- zinc-blende gallium(III) phosphide, Ru_{i}: DD-RSH-CAM shortest Ru–Ga separation, defect charge +2 2.55 Å, shortest Ru–Ga separation, defect charge +1 2.51 Å, shortest Ru–Ga separation, defect charge 0 2.48 Å, shortest Ru–P separation, defect charge -2 2.36 Å